First-principles data

We ran optB86b-vdW on r2SCAN geometries on Re on Si's site in ZrSi2 (space group Cmcm) (the lowest of the inequivalent sites) (remark: not checked against measurements) and found that its Re impurity formation energy, referenced to bulk Re and bulk Si is 2.29 eV. When Ga on Al's site next to a vacancy of Al in wurtzite AlN (space group P63mc) (charge -1, spin 1, about C1 symmetry, nucleus: N with 3 Al at 1.80 to 1.82 Å, 3.45 Å from the atom with the most spin) is calculated with PBEsol on HSE06 geometries, the isotropic hyperfine parameter A_iso of ¹⁴N is 3.21 MHz, the axial part b of the ¹⁴N hyperfine interaction (A∥ = a_iso + 2b) is 4.08 MHz, the ¹⁴N quadrupole coupling constant e²qQ/h is 0.94 MHz and the N↑ − N↓ in the atom's Voronoi cell is 0.186 electrons. We ran LDA on r2SCAN+rVV10 geometries on a short-circuited TaN(111)/Hf0.5Zr0.5O2(001)/TaN(111) capacitor with a polar Pca2_1 film and Ta-terminated electrodes (8 cation planes thick, ordered alloy, rock-salt TaN strained to fit the film, abrupt single-domain model, polarization counted from cubic fluorite, with 1 O added for each outermost cation at its top interface, polarized toward the top interface) (remark: not checked against measurements; an electrode reconstructed; an electrode reconstructed in the reference capacitor) and found that its ΔΦ_Bn (top interface, vs. stoichiometric interface) is -0.95 eV. When the point defect W_{C} in diamond (carbon) (charge 0, spin 1, about Td symmetry, nucleus: C with 4 C at 1.53 to 1.55 Å, 4.38 Å from the atom with the most spin, mean of 12 alike) is calculated with PBEsol on HSE06 geometries, the ¹³C Fermi contact term a is 1.46 MHz, the dipolar ¹³C hyperfine coupling constant T (A∥ = a_iso + 2T) is 0.22 MHz and the N↑ − N↓ in the atom's Voronoi cell is 0.001 electrons. We ran r2SCAN on the recoil ejection of Cl from the surface of rearranged form of bare monoclinic HfO2(001), then modified (added HCl: 0.9 per nm²) (kick along the outward normal to the Cl atom, which has 2 Cl-Hf bonds to the surface and lies 0.86 Å below the highest atom, 1.06 nm² cell at 0 K) (remark: on a coarse k-mesh that may miss the band edges) and found that its calculated VBM–CBM gap of the slab before the recoil kick is 4.29 eV. We ran r2SCAN ΔSCF on r2SCAN+rVV10 geometries on a Zr atom (in C6H18N3Zr; bonded to 3 N, and to 2 N of the surface) of the adsorbed product of the step N-H* + Zr(NMe2)4 → N-Zr(NMe2)3* + HNMe2 on α-cristobalite SiO2(101) surface with 4.9 NH2 groups per nm² (surface coverage 0.61 nm⁻²) (remark: its lab check passed, but had no case like this; one of several forms of this termination; the surface is metastable, as it has a lower form; its calibration, in a metal, may not carry over; the product may have lower forms; less sure for a transition metal in a compound) and found that its BE(Zr 3d5/2) relative to E_vac of the surface prior to adsorption (single-line experimental calibration) is 184.71 eV. We ran ωB97M-V//ωB97X-D3(BJ) on gaseous W(vtms)(CO)3 (name: tricarbonyl(vinyltrimethylsilane)tungsten) (remark: not checked against measurements) and found that its adiabatic EA (anion rearranges during geometry optimization) is 1.42 eV. We ran r2SCAN+rVV10 on a free-standing (101) film of 8 cation layers cut from polar orthorhombic (Pca21) Hf0.5Zr0.5O2 (polar axis c, Hf and Zr in alternate planes, at +1.5% biaxial strain, with 1 × (OH⁻ added on the positive face and H⁺ added on the negative face) per 38 Å² cell) (remark: not checked against measurements; the bare film is only metastable) and found that its formation energy per pair of surface charges from the clean film and H2O (negative when energetically favoured) is -2.891 eV.